Simulation summary

Crystal; Symmetry; Method; Result
monoclinic AgGe2Br5; C2/m, no. 12; a fit to the RPA's screening (on r2SCAN's bands); inverse range of the screening 1.18 Å⁻¹
hexagonal Cs3Ag; P63/mcm, no. 193; r2SCAN; volume 87.4 Å³ per atom
monoclinic Cu2O(SeO3); P21/c, no. 14; r2SCAN+U; formation energy -0.87 eV per atom
orthorhombic ScTi2N3; Immm, no. 71; r2SCAN; "phonon-limited resistivity at 300 K along the best direction in r2SCAN 16.70 μΩ cm; ratio of the highest to the lowest resistivity by direction in r2SCAN 1.31; phonon-limited resistivity at 77 K by Ziman's formula in r2SCAN 1.26 μΩ cm; rise of the phonon-limited resistivity with temperature at 300 K 0.454 % per K; Drude lifetime of the electrons at 300 K in r2SCAN 7.0 fs; plasma energy in r2SCAN 6.08 eV"
hexagonal Rb2KAg9Au6; P6/mmm, no. 191; phonons alone in r2SCAN, at 300 K; mean free path of electrons at 300 K in r2SCAN 18.7 nm
monoclinic InAl7N8; Cm, no. 8; r2SCANh; static dielectric constant 8.4
Li2CuSn; F-43m; r2SCAN; net magnetic moment 0.00 μB per atom
rhombohedral Na8(NO3)6(O2); R-3, no. 148; HSE06; computed band gap 3.33 eV
cubic MnFe3Co4(211) surface; Im-3m, no. 229; r2SCAN; surface energy 2.91 J/m²
rhombohedral Cu2BN; R3m, no. 160; r2SCAN; "root-mean-square Fermi velocity 8.97 10⁵ m/s; plasma frequency along a 6.62 eV; plasma frequency along b 6.62 eV; plasma frequency along c 1.57 eV"
rhombohedral Ti4VCN4; R3m, no. 160; r2SCAN; net magnetic moment 0.00 μB per atom
triclinic Cu3AgP8; P1, no. 1; HSE06; computed band gap 1.41 eV